First-principles data

The (100) facet of Ti4As3 [I-43d] was studied in DFT (r2SCAN), where its specific surface energy equals 1.30 J/m².

SrMg3In [Immm] (without spin polarization) was studied in DFT (r2SCAN), where its V/N equals 27.0 A^3/atom.

Within DFT (r2SCAN), ThMnAl [Imma] is found to have a density of 8.32 g/cm^3, a ΔE vs. competing phases of -18 meV atom⁻¹, a cohesive energy of 4.55 eV/atom and a N(EF) of 0.87 per eV per atom.

WSi [P-6m2] was studied in DFT (r2SCAN), where its magnetic moment equals 0.00 μB/atom.

MnScAlO4 [R3m] was studied in r²SCAN+U, by a search for non-collinear orders, where its total magnetization from a noncollinear calculation equals 0.00 μB per formula unit.

Co3Al [P4/mmm] was studied in DFT (r2SCAN), where its computed energy band gap equals 0.00 eV.

Within r²SCAN+rVV10, Ag2GaIO6 [R-3] is found to have a computed energy band gap of 0.00 eV.

V3Cr2GaSn2 [I4/m] was studied in DFT (r2SCAN), where its density equals 7.15 g/cm^3, its ΔE vs. competing phases equals 93 meV atom⁻¹, its cohesive energy equals 3.84 eV/atom and its N(EF) equals 0.57 per eV per atom.